Compound, Symmetry, Functional, Calculated band gap [eV]
Cs2Rb2ZnP2, R-3m, HSE06, 1.46
BaAu2Zn2, P4/nmm, r2SCAN, 0.00